Computed values

compound; space group; system; theory; length of lattice vector a [angstrom]; b lattice parameter [angstrom]; c-axis length [angstrom]; mean dopant-site bond length (CN = 8) [angstrom]; relative variation of the volume per atom [%]
RuNiGaAl; Pmmm; Sn_Al defect, 25% Sn-doped; DFT (r2SCAN); 3.039; 4.169; 4.131; 2.613; 3.754